First-principles data

1. monoclinic TiTh2ZnP2N8 (#5): DFT-PBEsol net magnetic moment μ 0.0 Bohr magnetons per atom
2. orthorhombic CuTl3KCl5 (#38): r²SCAN+rVV10 net magnetic moment μ 0.0 Bohr magnetons per atom
3. LaNi6Si2 (Cmcm): DFT-r2SCAN net magnetic moment μ 0.0 Bohr magnetons per atom
4. rhombohedral OsCuO3 (#148): DFT-r2SCAN net magnetic moment μ 0.0 Bohr magnetons per atom
5. elpasolite TbKCs2F6: DFT-PBE (remark: 4f moments left out) net magnetic moment μ 0.0 Bohr magnetons per atom
6. cubic Ga4Co5Fe7 (#215): DFT-PBE net magnetic moment μ 1.3 Bohr magnetons per atom
7. cubic Mo2MnO4 (#227): r²SCAN+U+rVV10 net magnetic moment μ 0.0 Bohr magnetons per atom
8. trigonal Rh3Mn2Ge (#164): DFT-r2SCAN net magnetic moment μ 1.5 Bohr magnetons per atom
9. V3Re4B3 (P63mc): DFT-r2SCAN net magnetic moment μ 0.0 Bohr magnetons per atom
10. orthorhombic Pt2CuNa6O6 (#71): DFT-r2SCAN (remark: the magnetic order is undecided) net magnetic moment μ 0.1 Bohr magnetons per atom
11. cubic AcNa3O3 (#221): DFT-r2SCAN net magnetic moment μ 0.0 Bohr magnetons per atom
12. orthorhombic ordered AgTe0.5Se0.5 (#29): DFT-PBE net magnetic moment μ 0.0 Bohr magnetons per atom